[GGA-PBEsol] WC (P-6m2, No. 187), randomly distributed substitutional H on C sites, 11.8 defects per 100 lattice sites, i.e. 24% of the C sublattice (remark: not fully relaxed): RMS atomic displacement from lattice sites = 0.27 Å, largest principal strain against the perfect crystal at equal volume (in any cell, uncertain by up to 2 points) = 2.1 %